DFT results

YScIn4N6 (space group C2/m) by LDA (remark: doubtful: it includes the strain energy of another functional's geometry) -> ΔH_mix relative to ScIn2N3 (Immm) and YIn2N3 (Immm) 2.907 meV/atom